First-principles data

[r²SCAN-D4/SMD//B3LYP-D4] H3O⁺-assisted hydrolysis of Al(OH)2(H2O)–OAl(OH)2(H2O) (a cluster mimicking Al2O3) at the Al–O bond in water, 3 further explicit waters, etchant at 1 mol/L, hydrolysis (remark: this method missed its lab check; the change with temperature is unreliable; the metal has fewer neighbors than in many solids, so may react far more easily than its film; the metal may hold too few waters; ωB97M-V's barriers on metals are below measured ones; forms with a further bridge, which can be much lower, were left out): common logarithm of the transition-state theory (TST) rate per bond per second in 1 molar etchant at 80 °C = 5.4, common logarithm of the transition-state theory (TST) rate per bond per second in 1 molar etchant at 160 °C = 6.4
[r²SCAN-D4/SMD//B3LYP-D4] the aqueous cleavage of the Zn-O bond of Zn(OH)(H2O)2-OZn(OH)(H2O)2 (a cluster model of an oxide of In, Ga, Zn or Sn, such as IGZO or ITO) by H2O2 (keeping its O-O bond), 3 further explicit waters, etchant at 1 mol/L, a path on which the metal first binds the new group (remark: this method missed its lab check; the change with temperature is unreliable; the metal has fewer neighbors than in many solids, so may react far more easily than its film; the metal may hold too few waters; ωB97M-V's barriers on metals are below measured ones; forms with a further bridge, which can be much lower, were left out): common logarithm of the transition-state theory (TST) rate per bond per second in 1 molar etchant at 80 °C = 9.0
[PBE0-D3(BJ)/SMD//B3LYP-D4] cleavage of the Si–N bond of the silicon nitride cluster model Si(NH2)2F-NHSiH3 by HF in aqueous solution, 3 further explicit waters, etchant at 1 mol/L, associative path (remark: this method missed its lab check; the change with temperature is unreliable; probably overstates the barrier, as another protonated group would leave first; another path, with a much lower barrier, may be taken instead; ωB97M-V's Si-N barriers are far below those from measured etch rates): common logarithm of the transition-state theory (TST) rate per bond per second in 1 molar etchant at 80 °C = 3.9
[PBE0-D3(BJ)/SMD//B3LYP-D4] silicon–carbon bond cleavage by the F⁻ ion in water for SiC or SiCO modeled as the cluster Si(OH)F2-CH2SiH3, 3 further explicit waters, etchant at 1 mol/L, associative path (remark: this method missed its lab check; the change with temperature is unreliable): common logarithm of the transition-state theory (TST) rate per bond per second in 1 molar etchant at 80 °C = -9.5
[DLPNO-CCSD(T)/CBS//B3LYP-D4 plus ωB97M-V/SMD solvation] aqueous scission of the boron–nitrogen bond in B(OH)2-NHSiH3 (a molecular model for SiBN) by HF in the presence of H3O⁺, 3 further explicit waters, etchant at 1 mol/L, its parts already together, associative path (remark: this method missed its lab check; the change with temperature is unreliable): log10 of the reaction rate per bond in 1/s from the Eyring equation at 80 °C with the preassociated etchant complex at 1 M = 5.7
[PBE0-D3(BJ)/SMD//B3LYP-D4] aqueous scission of the silicon–nitrogen bond in Si(CH3)(NH2)2-NHSiH3 (a molecular model for SiCN) by HF in the presence of H3O⁺, 3 further explicit waters, etchant at 1 mol/L, its parts already together, associative path (remark: this method missed its lab check; the change with temperature is unreliable; probably overstates the barrier, as another protonated group would leave first; another path, with a much lower barrier, may be taken instead; ωB97M-V's Si-N barriers are far below those from measured etch rates): log10 of the reaction rate per bond in 1/s from the Eyring equation at 80 °C with the preassociated etchant complex at 1 M = 6.2
[ωB97M-V/C-PCM//B3LYP-D4] aqueous cleavage of the Ge-Ge bond of Ge(OGeH3)3-GeH3 (a cluster model of germanium under its native oxide) by water, 3 further explicit waters, in pure water, associative path (remark: this method missed its lab check; the change with temperature is unreliable; ωB97M-V's barriers for Ge and SiGe are far above those from measured etch rates): log10 of the Eyring rate constant per bond (s⁻¹) in pure water at 80 °C = -13.5, log10 of the Eyring rate constant per bond (s⁻¹) in pure water at 160 °C = -10.3
[PBE0-D3(BJ)/SMD//B3LYP-D4] oxidation of the Ge–H bond in the Ge cluster model GeH(GeH3)F-H by H2O2 in aqueous solution, 3 further explicit waters, etchant at 1 mol/L, multistep oxidation (remark: this method missed its lab check; the change with temperature is unreliable; ωB97M-V's barriers for Ge and SiGe are far above those from measured etch rates): common logarithm of the transition-state theory (TST) rate per bond per second in 1 molar etchant at 80 °C = -7.9
[DLPNO-CCSD(T)/CBS//B3LYP-D4 plus ωB97M-V/SMD solvation] HF2⁻ attack on SiCl3-Cl in water leading to Si–Cl cleavage, 3 further explicit waters, etchant at 1 mol/L, associative path (remark: this method missed its lab check; the change with temperature is unreliable): common logarithm of the transition-state theory (TST) rate per bond per second in 1 molar etchant at 80 °C = 4.7
[r²SCAN-D4/SMD//B3LYP-D4] the aqueous cleavage of the Y-O bond of Y(OH)2(H2O)-OY(OH)2(H2O) (a cluster model of Y2O3) by acid hydrolysis with H3O⁺, 3 further explicit waters, etchant at 1 mol/L, hydrolysis (remark: this method missed its lab check; the change with temperature is unreliable; the metal has fewer neighbors than in many solids, so may react far more easily than its film; the metal may hold too few waters; ωB97M-V's barriers on metals are below measured ones; forms with a further bridge, which can be much lower, were left out): common logarithm of the transition-state theory (TST) rate per bond per second in 1 molar etchant at 80 °C = 5.5, common logarithm of the transition-state theory (TST) rate per bond per second in 1 molar etchant at 160 °C = 6.5
[ωB97M-V/C-PCM//B3LYP-D4] the aqueous cleavage of the Si-O bond of Si(OH)2-O in the ring Si(OH)2O(SiH2O)3 (a cluster model of SiO2) by acid hydrolysis with H3O⁺, 3 further explicit waters, etchant at 1 mol/L, associative path (remark: this method missed its lab check; the change with temperature is unreliable; probably too high, as the hydronium must stay beside the bond): common logarithm of the transition-state theory (TST) rate per bond per second in 1 molar etchant at 80 °C = -3.4, common logarithm of the transition-state theory (TST) rate per bond per second in 1 molar etchant at 160 °C = -2.4
[ωB97M-V/C-PCM//B3LYP-D4] the aqueous cleavage of the Si-O bond of SiF3-OSiH3 (a cluster model of SiO2) by water (helped by H3PO4), 3 further explicit waters, etchant at 1 mol/L, associative path (remark: this method missed its lab check; the change with temperature is unreliable): common logarithm of the transition-state theory (TST) rate per bond per second in 1 molar etchant at 80 °C = 3.5, common logarithm of the transition-state theory (TST) rate per bond per second in 1 molar etchant at 160 °C = 3.4
[DLPNO-CCSD(T)/CBS//B3LYP-D4 plus ωB97M-V/SMD solvation] F⁻ attack on a GeHF2-SiH3 cluster representing SiGe with Ge–Si bond rupture in aqueous medium, 3 further explicit waters, etchant at 1 mol/L, associative path (remark: this method missed its lab check; the change with temperature is unreliable; B3LYP-D4 and ωB97M-V disagree, so the saddle may be misplaced; ωB97M-V's barriers for Ge and SiGe are far above those from measured etch rates): common logarithm of the transition-state theory (TST) rate per bond per second in 1 molar etchant at 80 °C = -13.6
[ωB97M-V/C-PCM//B3LYP-D4] rupture of the Si–N linkage upon HF2⁻ attack on Si(NH2)2(OH)–N(SiH3)2 (a molecular model of silicon nitride) in aqueous media, 3 further explicit waters, etchant at 1 mol/L, associative path (remark: this method missed its lab check; the change with temperature is unreliable; probably overstates the barrier, as another protonated group would leave first; ωB97M-V's Si-N barriers are far below those from measured etch rates): common logarithm of the transition-state theory (TST) rate per bond per second in 1 molar etchant at 80 °C = 2.6
[LC-ωPBE-D3(BJ)/SMD//B3LYP-D4] aqueous cleavage of the Ge-O bond of Ge(OH)3-OSiH3 (a cluster model of SiGe's oxide) by HO2⁻ (keeping its O-O bond), 3 further explicit waters, etchant at 1 mol/L, associative path (remark: this method missed its lab check; the change with temperature is unreliable): common logarithm of the transition-state theory (TST) rate per bond per second in 1 molar etchant at 80 °C = 6.1
[PBE0-D3(BJ)/SMD//B3LYP-D4] H3O⁺-assisted hydrolysis of In(OH)2(H2O)–AsH2 (a cluster mimicking InAs) at the In–As bond in water, 3 further explicit waters, etchant at 1 mol/L, hydrolysis (remark: this method missed its lab check; the change with temperature is unreliable; the metal has fewer neighbors than in many solids, so may react far more easily than its film; the metal may hold too few waters; ωB97M-V's barriers on metals are below measured ones): common logarithm of the transition-state theory (TST) rate per bond per second in 1 molar etchant at 80 °C = -0.1, common logarithm of the transition-state theory (TST) rate per bond per second in 1 molar etchant at 160 °C = 2.3